| Formula | Space group | System | Functional | Remark | Result |
|---|---|---|---|---|---|
| gas-phase silylation NbH3Cp2 + Si2H6 → NbH2(SiH3)Cp2 + SiH4 | - | - | transition-state theory with Eckart tunneling on PW6B95-D3(BJ)//ωB97X-D3(BJ) | not checked against measurements | log10 of the bimolecular rate constant in cm³/(molecule·s) at 100 °C (high-pressure limit) -38.1; log10 of the bimolecular rate constant in cm³/(molecule·s) at 200 °C (high-pressure limit) -33.2; log10 of the bimolecular rate constant in cm³/(molecule·s) at 300 °C (high-pressure limit) -29.9; log10 of the bimolecular rate constant in cm³/(molecule·s) at 400 °C (high-pressure limit) -27.6 |
| bare Au(111) surface | - | ordered monolayer of the alcohol C12H26O (R-OH → RO* + ½ H2, R = dodecyl), 3.92 molecules per nm², 2 per cell | optB88-vdW on rev-vdW-DF2 geometries | not checked against measurements; without the herringbone reconstruction | average reaction energy per adsorbate (uncoated surface and gas as reference, negative = favourable) -0.51 eV |
| the reaction H2O* → OH* + H* on Ru(0001) precovered with 9.8 CO per nm² | - | 1.02 nm² cell | harmonic transition-state theory on optB88-vdW//rev-vdW-DF2 | the same calculation in rev-vdW-DF2 missed its lab check on clean surfaces' barriers | log10 of the rate constant of the forward reaction in s⁻¹ at 200 °C 0.4; log10 of the rate constant of the forward reaction in s⁻¹ at 300 °C 2.6; log10 of the rate constant of the forward reaction in s⁻¹ at 400 °C 4.2; log10 of the reverse rate constant in s⁻¹ at 300 °C, per site at unit coverages 1.6 |
| zinc-blende GaP | F-43m | Pd on Ga's site, net spin 1 μB at charge -2 and 0 μB at charge -3 | DD-r2SCAN + one-dimensional multiphonon theory with HSE06 coupling | such values missed their lab check badly, and real capture can be far faster | electron capture cross-section σ_n at 300 K via direct multiphonon emission, defect charge q = -2 before capture 6.4e-19 cm² |
| amorphous In-Ga-Zn oxide (In:Ga:Zn = 2:1:1) | - | O atom (neighbours Ga at 1.85 Å (which has 3 O), Zn at 1.93 Å (5 O), In at 2.07 Å (5 O); 2.33 Å from the defect) at an O vacancy (charge 0; the missing O was bonded to 1 In and 2 Ga; nearest metals Ga at 1.1 Å, Ga at 1.7 Å, In at 2.6 Å, In at 3.0 Å and Zn at 3.3 Å) | LAK on r2SCAN geometries | such values missed their lab check; a learned potential made the glass; the sign means little, as η is near 1 | C_Q(¹⁷O) -2.20 MHz; η_Q 0.86 |
| bare Mo(110) | - | band of the antisymmetric deformation of CH3 bonded to three Mo (the higher in wavenumber of 2 such; one mode per cell) at the reacting site before the step Me* → CH2* + H* (earlier: Me is adsorbed alone), 1.1 nm² cell | r2SCAN+rVV10 | such values missed their lab check in r2SCAN+rVV10 | band position (harmonic approximation) 1344 1/cm; harmonic frequency of the deuterated isotopologue (D replacing H) 973 1/cm |
| initially bare Ge(100), with buckled dimers (p(2×2)), then modified (added HCl: 1.6 per nm²) | - | recoil ejection of Cl from the surface, kick along the outward normal to the Cl atom, which has 1 Cl-Ge bond to the surface and is outermost, 1.28 nm² cell at 0 K, one trajectory after a recoil of 4.036 eV | r2SCAN molecular dynamics | - | height gained by the chlorine atom after 13.11 fs 0.58 Å; height gained by the chlorine atom after 24.1 fs 1.00 Å; height gained by the chlorine atom after 41.7 fs 1.55 Å; height gained by the chlorine atom after 61.5 fs 2.03 Å; height gained by the chlorine atom after 85.7 fs 2.52 Å |
| 2H-MoSe₂ | - | Li_Mo center | HSE06 hybrid DFT | - | charge-state transition level (0/-1) referenced to the VBM 0.24 eV; charge-state transition level (0/-1) under the CBM 1.17 eV; charge-state transition level (-1/-2) referenced to the VBM 0.87 eV; charge-state transition level (-1/-2) under the CBM 0.55 eV |
| H interstitial in 4:1:1 (In:Ga:Sn) amorphous In-Ga-Sn oxide | - | mean over sites | HSE06 hybrid DFT | a learned potential made the glass; probably too shallow; leaves out levels buried in the valence band, so may be too shallow | occupied Kohn–Sham level of H with respect to the conduction-band bottom at charge -1 -1.61 eV |
| InP(110) slab, initially bare, with H surface coverage of 10.9 atoms per square nanometre | - | reaction H(g) → H(surface), 1.47 nm² cell | r2SCAN+rVV10 | this method missed its lab check on metals; a rebuilt layer, which a real surface needn't reach | average reaction energy from zero to this coverage -2.43 eV |
| TaN | P6̄2m, no. 189 | vacancy-mediated platinum diffusion, on Ta's site, paired with a vacancy of Ta | PBEsol on r2SCAN geometries | the same calculation in r2SCAN missed its lab check; may not be converged with the cell's size | extrinsic diffusion activation energy (fixed vacancy concentration) 3.68 eV |
| amorphous In-Ga-Zn oxide (In:Ga:Zn = 5:1:3) | - | In atom (with a share of the trapped electrons; neighbours O at 2.20, 2.22, 2.23 and 2.25 Å; nearest metal In at 2.91 Å; 1.82 Å from the defect) at an O vacancy with one H 2.5 Å away (charge -1; as H on metal; the missing O was bonded to 2 In, 1 Ga and 1 Zn; the metals nearest to the vacant site are In at 1.8 Å, In at 1.9 Å, In at 2.7 Å, In at 3.3 Å and Ga at 3.6 Å) | LAK on r2SCAN geometries | such values missed their lab check, which had only other elements; a learned potential made the glass; it may ionize in a larger cell; metals trap two of the electrons, and in HSE06 such forms are almost never as stable as charge +1 | indium-115 quadrupolar coupling C_Q 242 MHz; η_Q 0.72 |
| amorphous SiO2 with 4.1 OH per nm² | - | band of the N-C stretch of CH2 bonded to C and N (mixed with the N-C stretch of CH3 bonded to N; the higher in wavenumber of 2 such; one mode per cell) at the reacting site before the step (O)2Hf(NEtMe)2* + H2O → (O)2Hf(NEtMe)(OH)* + HNEtMe (earlier: Hf(NEtMe)4 binds at O-H and loses NEtMe as HNEtMe, then the grafted group loses NEtMe as HNEtMe to another O-H), 1.5 nm² cell | r2SCAN+rVV10 | one small patch, and a learned potential made the glass | average length of the stretching bonds 1.464 Å; bond-parallel Cartesian force constant k_∥ between the two bonded atoms 17.8 eV/Å²; fraction of the band's vibrational character from the assigned motion 33 % |
| the aqueous oxidation of the Ge-Si bond of Ge(OH)3-SiH3 (a cluster model of SiGe) by peracetic acid | - | 3 further explicit waters, etchant at 1 mol/L, multistep oxidation | PBE0-D3(BJ)/SMD//B3LYP-D4 | this method missed its lab check; the change with temperature is unreliable; ωB97M-V's barriers for Ge and SiGe are far above those from measured etch rates | base-10 logarithm of the per-bond Eyring rate in s⁻¹ at 80 °C and an etchant concentration of 1 mol L⁻¹ 2.3 |
| 4H-SiC | P6₃mc, no. 186 | (Sc_Si–F_C) defect complex, 4H polytype, charge -1, spin 1/2, on the hexagonal site of Si and the quasi-cubic site of C, about Cs symmetry, nucleus: Si with 3 C at 1.87 to 1.94 Å, 2.84 Å from the atom with the most spin, mean of 2 alike | r2SCAN on HSE06 geometries | - | spin-up minus spin-down electron count in the atom's Voronoi cell 0.196 electrons |
| tin substituting for gallium together with added hydrogen near the amorphous Al₂O₃/amorphous InGaZnO₄ interface | - | 2.5 Å into the amorphous InGaZnO4 from interface 2 | TASK | one site in one model; a metastable level in HSE06; includes a wider rearrangement of the stack; the same calculation in HSE06 missed its lab check | +1/0 CTL referenced to the VBM of amorphous InGaZnO₄ 1.03 eV |